Computed values

| formula | symmetry | theory | calculated E_g [eV] |
|---|---|---|---|
| Ga3ZnAg4O8 | No. 166 | r2SCAN meta-GGA | 0.00 |
| ScAl(BO3)2 | R-3 | HSE06 hybrid DFT | 6.44 |